Calculated properties

[rev-vdW-DF2//r2SCAN+rVV10] Si(110):H (1 H per top Si), etch step (*Si)(*SiH)SiF2 + HCl(g) → (*SiH)SiClF2 + *SiH (HCl breaking the Si-Si back bond; once the site has reacted with 1 HF), periodic slab with a lateral area of 1.25 nm² (remark: not checked against measurements): E_ads of the reactant (negative if bound) = -0.23 eV, reaction energy ΔE_r (product relative to isolated reactants) = -1.40 eV
[rev-vdW-DF2//r2SCAN+rVV10] α-cristobalite SiO2(101) with 4.9 single silanols per nm², etch step (*O)3Si(OH) + HBr(g) → (*O)3SiBr + H2O(g) (HBr replacing OH), 1.63 nm² cell (remark: not checked against measurements): reactant adsorption energy before reaction (negative means binding) = -0.36 eV, ΔE (separated reactants → separated products) = 0.37 eV, ΔE_rxn (separated reactants → separated products, most favourable site found) = 0.24 eV, ΔE_rxn (separated reactants → adsorbed products, before desorption) = -0.19 eV, desorption energy of the gaseous reaction product = 0.55 eV